crystal	symmetry	method	remark	formation energy referenced to the C2/m phases of SiGe and SiC [meV/atom]
Si$_2$GeC	C2/m	LDA	doubtful: it includes the strain energy of another functional's geometry	116.6